Cu13O7 in P-1, no. 2 by r²SCAN+U → formation energy -0.57 eV atom⁻¹
As2CsGdOs4Si2 in P4/mmm, no. 123 by r2SCAN (remark: the magnetic order is undecided) → net spin moment 0.00 μB per atom
Na2S3Si (100) surface in Cmc21, no. 36 by r2SCAN → γ_surf 0.23 J/m2
TlAg6Cu6Al11S24 in C2, temperature: 300, carriers: electrons, doping: 19 by r2SCAN → electron drift mobility along the second-best axis at T = 300 K from AMSET 54 cm²/Vs, relative contribution of polar optical phonons to electron scattering in the pure crystal at 300 K 90 %, 1/τ_POP (electrons, pure crystal, 300 K) 39.1 per ps, electron drift mobility μ computed using AMSET at a carrier density of 10¹⁹ cm⁻³ and 300 K 35 cm²/Vs, n-type electrical conductivity from AMSET at a carrier density of 10¹⁹ cm⁻³ and T = 300 K 56 S/cm, AMSET power factor at 300 K and optimal electron doping along the most favourable axis 2.8 μW/(cm K²)
Cu3S2 (100) surface in P-421m, no. 113 by r2SCAN → work function Φ 5.18 eV
Cu2Lu5Pd2 in I4/mmm, no. 139, H in an interstitial position by r2SCAN (remark: in a cell of 18 atoms) → interstitial hydrogen binding energy 1.17 eV, volume occupied by a single inserted H atom -1.1 Å^3
3R-NbS2, double counting: following, kelvin: 600 by r²SCAN+DMFT at 600 K, paramagnetic → E_g (DMFT, paramagnetic) 0.0 eV, DMFT quasiparticle mass enhancement m*/m_b 1.18, largest screened local moment along one axis from paramagnetic DMFT 0.25 μB; vs experiment: NbS2 (phase not stated): band gap = 0 eV (a metal, no gap)
As2CuNi in P-3m1, no. 164 by r2SCAN → net spin moment 0.00 μB per atom
B3O6Si in Pa-3, no. 205 by r2SCAN → net spin moment 0.00 μB per atom
NbO7Y3 in C2221, no. 20 by HSE06 → calculated E_g^dir 4.66 eV
In3O2Ra2Sc5 in I4/mmm, no. 139 by r2SCAN → surface energy γ of the lowest-energy face in its most stable termination 0.18 J/m2, Φ (lowest-energy face, lowest-energy termination) 1.88 eV
Cr8Se13 in C2/m by r2SCAN → bulk modulus B_0 45 GPa
CdCu12Ge5PoSe24Zn5 in C2, no. 5 by HSE06 → calculated bandgap 0.91 eV
Hf2O5Sr in Amm2, no. 38 by r2SCAN → D_calc 7.94 g/cm^3, cohesive energy (E_coh) 7.20 eV atom⁻¹
Au2BiLa4Y in P212121, no. 19 by r²SCAN+rVV10 (remark: the magnetic order is undecided) → net spin moment 0.11 μB per atom
WC-type TeZr (11-20) surface by r2SCAN → γ_surf 1.10 J/m2
CdLiTe3Zn in P-3m1, no. 164 by r²SCAN+rVV10 → D_calc 5.36 g/cm^3, cohesive energy (E_coh) 2.51 eV atom⁻¹, total density of states (TDOS) at E_F 0.479 per eV per atom
O5SiW in C2/c, no. 15 by HSE06 → n-type Fermi surface complexity factor N_v*K* from HSE06 3.5, minimum eigenvalue of the electron effective mass tensor at the HSE06 level 0.58 m0, largest principal electron effective mass (HSE06) 13.25 m0, minimum vertical separation between the two lowest conduction bands near the CBM (HSE06) 0.31 eV, assured Fermi surface complexity factor for electrons from HSE06 3.3, assured conduction-band density of states effective mass at the HSE06 level 2.54 m0
BrFeN70W4 in P1, no. 1 by r²SCAN+rVV10 → D_calc 2.76 g/cm^3, formation energy with respect to competing phases 638 meV atom⁻¹, cohesive energy (E_coh) 4.44 eV atom⁻¹
CrCuO4 in P-1, no. 2 by r²SCAN+U+rVV10 → mean atomic volume 11.4 A^3/atom
BaLa2O4 in Cmc21, no. 36 by r²SCAN+rVV10 → D_calc 6.40 g/cm^3, cohesive energy (E_coh) 6.54 eV atom⁻¹
O12Tl3WY3 in R3, no. 146, neutral vacant O site by r2SCAN → change in total cell magnetization due to one vacancy 0.00 μB
AlAuPd6 in I41/amd, no. 141 by r2SCAN → net spin moment 0.00 μB per atom
Mg10Ni3O16 in C2/m, ion: Cu, by: interstitial, directions: 1 by HSE06 (on a learned potential's structures, which DFT didn't relax again where its forces were small, with any size correction from that potential's own relaxations, and in HSE06's lattice) → HSE06-calculated migration energy E_m of Cu_i along the easiest route 2.68 eV